Calculated properties

1. ordered Ba0.5Sr0.5TiO3 in I4mm: DFT (PBEsol) volume per atom 12 Å^3/atom
2. Ba2NiVO6 in P4/mmm: DFT (PBE) volume per atom 13 Å^3/atom